r2SCAN+rVV10 predicts that C13H9CoNO5 (space group Imma) has a mean N Bader volume of 9.3 Å^3, a mean H Bader volume of 6.3 Å^3, a mean Co Bader volume of 8.8 Å^3, a mean C Bader volume of 10.4 Å^3 and a mean O Bader volume of 14.2 Å^3.
r2SCAN gives Al7Mg12Ca2 (space group P-3) an unscreened intraband plasma energy of 5.09 eV, a lowest principal unscreened plasma frequency of 4.41 eV, a first (lowest) plasmon energy of 12.20 eV, a plasmonic figure of merit −ε′/ε″ at 633 nm of 0.75, a fraction of incident sunlight absorbed by an opaque specimen of 25 % and a VLT (10 nm film) of 13 %.